Simulation summary

We ran r²SCAN on RhNbGe (space group No. 216) and found that its hole conductivity effective mass (directional harmonic mean) is 0.427 mₑ.